DFT results

[optB88-vdW] Al₃BN₂P₂ (space group P-4m2), +0.8% (001) biaxial strain: frequency of the lowest Γ-point optical mode (negative values denote imaginary frequencies) = 178.7 cm-1